Within r2SCAN with semicore states, the 36 Zn atoms in amorphous In-Ga-Zn oxide (In:Ga:Zn = 5:1:6) (defect-free, quenched sample 6) (remark: such values missed their lab check; a learned potential made the glass) is found to have a mean size of the quadrupole coupling C_Q of ⁶⁷Zn (over all) of 22.0 MHz, a mean size of the quadrupole coupling C_Q of ⁶⁷Zn (over the 31 bonded to 4 O) of 22.6 MHz and a mean size of the quadrupole coupling C_Q of ⁶⁷Zn (over the 5 bonded to 5 O) of 18.3 MHz.
the amorphous phase of In-Ga-Zn-O with 3:2:1 cation stoichiometry (without defects) was studied in HSE06 on r2SCAN geometries (remark: such values missed their lab check; a learned potential made the glass), where its mean size of the quadrupole coupling C_Q of ⁶⁷Zn (highest of 8 quenched samples) equals 22.2 MHz, its scatter (1σ) of the mean size of the quadrupole coupling C_Q of ⁶⁷Zn (over 8 quenched samples) equals 0.6 MHz, its mean size of the quadrupole coupling C_Q of ⁷¹Ga (mean over 8 quenched samples) equals 16.8 MHz, its mean size of the quadrupole coupling C_Q of ⁷¹Ga (lowest of 8 quenched samples) equals 15.0 MHz, its mean size of the quadrupole coupling C_Q of ⁷¹Ga (highest of 8 quenched samples) equals 18.5 MHz and its scatter (1σ) of the mean size of the quadrupole coupling C_Q of ⁷¹Ga (over 8 quenched samples) equals 1.2 MHz.